DFT results

B2 YCu was studied in LDA, where its cell volume per atom equals 19 A^3/atom. Ti3HfZn4 in P4/mmm was studied in PBEsol (remark: without LO-TO splitting), where its highest-frequency Γ mode without LO–TO splitting equals 254 1/cm. Within SevenNet-0 (machine-learned potential), Nb<sub>4</sub>CuIn in I422 is found to have a lowest zone-centre optic mode frequency (negative when imaginary) of 63.25 1/cm. Within PBEsol, CaSc2SnO6 in R3 (remark: without LO-TO splitting) is found to have a highest-frequency Γ mode without LO–TO splitting of 646 1/cm. Within HSE06, SrAuNiZn in R3m is found to have a calculated E<sub>gap</sub> of 0.0 eV. Within MACE-MPA-0 (machine-learned potential), Ca2PdCuP2 in P-6m2 is found to have a G<sub>H</sub> of 36.68 GPa, a Young's modulus (Voigt–Reuss–Hill average) of 94.24 GPa, an elastic stiffness constant C<sub>11</sub> of 155.6 GPa, an elastic stiffness constant C<sub>12</sub> of 70.75 GPa, an elastic stiffness constant C<sub>13</sub> of 44.40 GPa and an elastic stiffness constant C<sub>33</sub> of 78.25 GPa. Within r²SCAN, Ga<sub>2</sub>AlBP<sub>4</sub> in I-42m is found to have a lowest zone-centre optic mode frequency (negative when imaginary) of 143.5 1/cm, a mean κ<sub>lat</sub> (T = 300 K) of 54.27 W m-1 K-1, a κ<sub>L</sub> perpendicular to c at 300 K of 57.67 W m-1 K-1, a κ<sub>L</sub>,c(300 K) of 47.46 W m-1 K-1 and a Tr(κ<sub>L</sub>)/3 at 300 K with zero isotopic mass variance of 57.39 W m-1 K-1. MoCu in Amm2 was studied in HSE06, where its DOS near E<sub>F</sub> (about ±0.2 eV) equals 0.432 states/eV per atom.